Simulation summary

| Crystal | Case | Theory | Remark | Impurity segregation energy with respect to the substitutional position in bulk Ru (negative = attractive) [eV] |
|---|---|---|---|---|
| Pd at the (10-12)[1-210] symmetric tilt grain boundary of hcp Ru | substituting on the most compressed Ru site, one solute atom per 0.69 nm² | r2SCAN | this method missed its lab check | 0.01 |